First-principles data

We ran r2SCAN+U on a (30-1)-oriented surface of F6Ga2Mn (space group C2/c, monoclinic) and found that its E_surf is 0.52 J/m^2.
We ran r2SCAN on a (100)-oriented surface of hollandite-type KO8V4 and found that its E_surf is 0.55 J/m^2.
We ran r2SCAN on a (010)-oriented surface of Ag2CdS3SiTe (space group Cm, monoclinic) and found that its E_surf is 0.40 J/m^2.
When the (0001) surface of MnCo5 (space group P-62m) is calculated with r2SCAN, the E_surf is 1.98 J/m^2.
We ran r2SCAN on a (-112)-oriented surface of P2PtSi3 (space group P1, triclinic) and found that its E_surf is 1.28 J/m^2.
When a (001)-oriented surface of AlLa (space group Cmcm, orthorhombic) is calculated with r2SCAN, the E_surf is 1.02 J/m^2.
We ran r2SCAN+rVV10 on a (10-10)-oriented surface of BaF6Sn (space group R-3, rhombohedral) and found that its E_surf is 0.50 J/m^2.
We ran r2SCAN on the (101) surface of ZrTi2Al5 (space group I4/mmm) and found that its E_surf is 1.89 J/m^2.